DFT results

Within RPBE//rev-vdW-DF2, the reaction SiClCH2CHCH2* → SiCH2CHCH2* + Cl* on Ni/Si-terminated NiSi(010) (axes b < a < c) is found to have an activation barrier from the adsorbed reactant of 0.42 eV.

Within r2SCAN on HSE06 geometries, the Li_Al–Sc_Al pair in wurtzite AlN (charge 0, spin 1, about Cs symmetry, nucleus: Al with 4 N at 1.87 to 1.89 Å, 1.89 Å from the atom with the most spin, mean of 2 alike) is found to have a quadrupole coupling eQVzz/h of ²⁷Al of 3.20 MHz and a net spin on the atom (in its Voronoi cell) of -0.003 electrons.

Within LAK on r2SCAN geometries, an O atom (bonded to 3 In and 1 Zn; 3.06 Å from the defect) at interstitial H (charge +1; as a hydroxyl; nearest metals Ga at 2.5 Å, In at 2.7 Å, Ga at 2.9 Å, In at 3.1 Å and Zn at 3.1 Å) in a-InGaZnO4 obtained at a quenching rate of 3 K ps⁻¹ (remark: such values missed their lab check; a learned potential made the glass) is found to have a quadrupole coupling C_Q of ¹⁷O of -2.22 MHz.

The Hf_Al–Hf_Al pair in theta-Al2O3 (charge +1, spin 1/2, on the Al site with 6 O at a mean 1.93 Å and the Al site with 6 O at a mean 1.93 Å, about Cs symmetry, nucleus: Al with 4 O at 1.74 to 1.75 Å, 3.31 Å from the atom with the most spin) was studied in r2SCAN on HSE06 geometries, where its quadrupole coupling eQVzz/h of ²⁷Al equals 3.36 MHz and its net spin on the atom (in its Voronoi cell) equals 0.004 electrons.

Within ωB97M-V/SMD//B3LYP-D4, the Ge-Ge bond oxidation of GeH2(OH)-GeH3 (germanium cluster model) by H2O2 with HF in aqueous solution (3 further explicit waters, etchant at 1 mol/L, its parts already together, multistep oxidation) (remark: this method missed its lab check; no saddle was found, so a constrained structure stands in for it) is found to have a Gibbs energy of the first transition state relative to the separated reactants (Ge-O forms and H transfer, 25 °C) of 62.4 kJ/mol.

Within ωB97M-V/SMD//B3LYP-D4, the aqueous cleavage of the Ge-O bond of Ge(OH)-OGeOH (a cluster model of GeO) by HF (3 further explicit waters, etchant at 1 mol/L, associative path) (remark: this method missed its lab check) is found to have an electronic energy of the reactant complex relative to the separated reactants of -29.2 kJ/mol, an electronic energy of the first intermediate relative to the separated reactants (adduct) of -93.6 kJ/mol, an electronic energy of the second transition state relative to the separated reactants (2 H transfers) of -59.3 kJ/mol, an electronic energy of the second intermediate relative to the separated reactants (adduct) of -78.0 kJ/mol, an electronic energy of the third transition state relative to the separated reactants (H transfer) of -70.0 kJ/mol and an electronic energy of the third intermediate relative to the separated reactants (adduct) of -82.0 kJ/mol.

Within RPBE//rev-vdW-DF2, the reaction 9/4 MoSi2(s) + Mo(PF3)6(g) → 11/4 MoP2(s) + 1/2 MoP(s) + 9/2 SiF4(g) (remark: this method missed its lab check, putting depositions too far uphill) is found to have a reaction free energy with each gas at 1 bar (200 °C) of -16.05 eV, a reaction free energy with each gas at 1 bar (300 °C) of -16.52 eV and a reaction free energy with each gas at 1 bar (400 °C) of -16.99 eV.

the step in which adsorbed CH2CHCHCH2 and adsorbed O react to give adsorbed CH2CHCHCH and adsorbed OH on Ir(100) was studied in rev-vdW-DF2 (remark: this method missed its lab check), where its activation barrier from the separately adsorbed reactants equals 0.95 eV.